| Compound | Symmetry | Theory | Formation enthalpy [eV atom⁻¹] |
|---|---|---|---|
| Ni2NbBO6 | Pnma | r²SCAN+U | -2.25 |
| NaScCl4 | Pbcn | r²SCAN+rVV10 | -2.39 |
| CdIn4Br6 | P4/mnc | r²SCAN+rVV10 | -0.82 |
| RbZn4P3 | P4/mmm | r2SCAN | -0.41 |
| Na4CdP2 | R-3m | r²SCAN+rVV10 | -0.44 |
| RbY2CuS4 | Cmcm | r2SCAN | -1.92 |
| CeMnAsO | P4/nmm | r2SCAN | -2.15 |
| PbTa2V2O11 | R-3m | r2SCAN | -2.66 |